Calculated properties

HSE06 on r2SCAN geometries run on amorphous Ga-Zn oxide (Ga:Zn = 5:1), Ga atom (bonded to 5 O; 2.51 Å from the defect) at interstitial H (charge -1; as a hydroxyl; nearest metals Zn at 2.5 Å, Ga at 2.5 Å, Zn at 2.6 Å, Ga at 2.8 Å and Ga at 3.0 Å) (remark: such values missed their lab check; a learned potential made the glass; metals trap two of the electrons) finished: ⁷¹Ga NMR quadrupolar coupling parameter C_Q = 25.1 MHz
DFT-r2SCAN run on interstitial In atom in densified a-SiO2, charge 0, mean over cells' lowest sites (remark: not checked against measurements; the glass is a bond-switching model) finished: formation energy in the In-rich limit (bulk In reference) = 2.48 eV, solution energy relative to an isolated In atom = 0.08 eV
DFT-r2SCAN run on a-Ga-Zn-O (cation ratio Ga:Zn = 1:2), Zn atom (bonded to 4 O; 2.53 Å from the defect) at interstitial H (charge +1; as a hydroxyl; nearest metals Zn at 2.3 Å, Zn at 2.4 Å, Ga at 2.5 Å, Zn at 2.5 Å and Zn at 2.5 Å) (remark: not checked against measurements; a learned potential made the glass; without the cell's charged background, about 0.2 eV higher per unit of positive charge; with the core hole its sign may differ) finished: Zn 1s XPS binding energy shift (initial-state approximation) referenced to the mean of all Zn sites in the defect-free film = 0.70 eV, change in the atom's initial-state Zn 1s binding energy on introducing the defect = 0.36 eV
DFT-HSE06 run on 4H-SiC, (P_C–P_Si) defect complex, on the hexagonal site of C and the quasi-cubic site of Si, net spin 0 μB at charge +2 and 1 μB at charge +1 (remark: one charge is never the lowest (negative U); the pair isn't bound at some charges; from an extrapolated curve; such values missed their lab check) finished: E(q = +1, Req of q = +2) − E(q = +1, Req of q = +1) = 0.40 eV, Huang–Rhys factor in charge state +1, starting from the geometry of charge state +2 = 8.2
r2SCAN+rVV10 run on β-Si3N4(0001) surface terminated with 6.0 NH2 and 6.0 NH per nm², band of the Mo-N stretch of N bonded to Mo and Si (mixed with the Si-N stretch of N bonded to Mo and Si; twist of NH2 bonded to two Si; one mode per cell) at the reacting site after the step N-MoF5* + NH3 → N-MoF4(NH2)* + HF (earlier: MoF6 binds at N-H and loses F as HF; one surface proton had also moved), 1.5 nm² cell (remark: not checked against measurements; the product may have lower forms) finished: IR intensity per cell with the field normal to the surface = 170 km/mol
DFT-PBEsol run on α-cristobalite SiO2(101) with 4.9 single silanols per nm², band of the Si-O stretch of O bonded to Hf and Si (mixed with the Hf-O stretch of O bonded to Hf and Si; one mode per cell) at the reacting site before the step O-HfBr3* + NH3 → O-HfBr2(NH2)* + HBr (earlier: HfBr4 binds at O-H and loses Br as HBr), 1.6 nm² cell (remark: not checked against measurements) finished: IR intensity per cell with the field normal to the surface = 370 km/mol
DFT-HSE06 run on polar o-Hf0.5Zr0.5O2 co-doped on the cation sublattice with Ca (3.12%) and W (3.12%), stress-free, one quasi-random Hf15Zr15CaWO64 cell, single domain, axis 1 the long one and 3 along the polarization as counted from fluorite (remark: not checked against measurements) finished: elastic tensor component C44 = 90 GPa, elastic tensor component C55 = 78 GPa, elastic tensor component C66 = 121 GPa
r2SCAN ΔSCF on r2SCAN+rVV10 geometries run on hydroxylated hexagonal La2O3(0001), with 10.0 OH per nm², surface O atom (bonded to H and 2 La, and to Ti of the adsorbate; level with the adsorbate-free surface's top heavy atom; one of 2 alike) beside the adsorbed product of the step O-H* + TiCl4 → O-TiCl3* + HCl, coverage 0.83 per nm² (remark: its lab check passed, but had no case like this; one of several forms of this termination; the surface is metastable, as it has a lower form; the substrate's O line converged slowly; the product may have lower forms; a little less sure, as it converged slowly) finished: O 1s relative binding energy (substrate line set to zero) = 2.67 eV, final-state component of the O 1s CLS (referenced to the substrate line) = 1.02 eV
DFT-HSE06 run on wurtzite AlN (P63mc), (Zn_Al–Vac_N) defect complex, charge +1, spin 1/2, about Cs symmetry, nucleus: Zn with 3 N at 1.95 to 1.97 Å, part of the defect, 3.38 Å from the atom with the most spin (remark: the isotropic part lacks core polarization) finished: ⁶⁷Zn principal hyperfine coupling constant (smallest in magnitude) = -4.10 MHz, intermediate-magnitude principal value of the ⁶⁷Zn hyperfine tensor = -4.87 MHz, principal component of A(⁶⁷Zn) with the largest absolute value = 10.1 MHz
DFT-HSE06 run on tetragonal SrTiO3 (I4/mcm), Cu on Ti's site, net spin 1 μB at charge +2 and 0 μB at charge +1 (remark: depends on the cell's size; the host itself traps this carrier about as well; may include a distortion of the host itself) finished: E(+2/+1) - E_VBM = 0.44 eV, E_CBM - E(+2/+1) = 2.91 eV
harmonic transition-state theory on rev-vdW-DF2 run on Ta–F bond cleavage in TaF* on Al-terminated Al3Ta(110) precovered to 9.3 C per nm², 1.4 nm² cell (remark: this method missed its lab check on clean surfaces' barriers; the surface itself rearranges; the layer rearranges into a lower form than its reference; an adsorbed state may be short-lived; the layer has a lower arrangement that the search missed; the barrier may be too high, as the path starts above the reactants' lowest state; the saddle has no imaginary mode on a rigid slab; counts from the reactant's rearranged layer; the top may be too high, as its layer is in a higher form than the reactant's; the search may have missed a lower arrangement of the layer; may include a further rebuilding of the surface; the barrier may be too low, as DFT didn't follow the whole path) finished: log10 of the forward rate constant in s⁻¹ at 200 °C = -4.9, log10 of the forward rate constant in s⁻¹ at 300 °C = -1.9, log10 of the forward rate constant in s⁻¹ at 400 °C = 0.2
r2SCAN+rVV10 run on CoO bulk (Fm-3m), etch reaction CoO(s) + 2 HCl(g) + CO(g) → CoCl2(CO)(g) + H2O(g) (remark: another spin state is close in energy) finished: overall reaction energy per atom removed = -0.03 eV
DFT-HSE06 run on wurtzite GaN (P63mc), (Al_Ga–Mn_Ga) defect complex, charge +1, spin 3/2, about C1 symmetry finished: total aluminum spin population = 0.01 electrons, total gallium spin population = 0.09 electrons, total manganese spin population = 3.12 electrons, total nitrogen spin population = -0.23 electrons
r2SCAN+rVV10 run on dimerized Si(100) slab (2×1 reconstruction, one terminal H per dimer atom), gain peak (mostly the antisymmetric deformation of CH3 bonded to C) in the infrared difference spectrum (after less before, reacting groups only, field normal to the surface, 20 cm-1 line width) of the step Si-H* + Ru(EtCp)(dmpd) → Si-Ru(EtCp)* + Hdmpd (dmpd = 2,4-dimethylpentadienyl), 1.2 nm² cell (remark: the product may have lower forms) finished: ω_harm = 1483 cm^-1
rev-vdW-DF2 run on bare rutile SnO2(110), ordered monolayer of the sulfonic acid C12H26O3S (R-SO3H → RSO3* + H*, R = dodecyl, H* on a surface anion), 4.66 molecules per nm², 2 per cell (remark: this kind of calculation missed its lab check; sensitive to the slab's thickness; not every molecule is bonded to the surface) finished: d_SAM (top uncoated-surface atom to top adsorbate atom, excl. H) = 14.9 Å
PBEsol on r2SCAN geometries run on Hf_i in a-SiN:H ([H] = 20 at.%), charge +2, Fermi level at mid-gap, mean over cells' lowest sites (remark: not checked against measurements; the glass is a bond-switching model) finished: formation energy in the Hf-rich limit (bulk Hf reference) = 0.64 eV, solution energy relative to an isolated Hf atom = -6.42 eV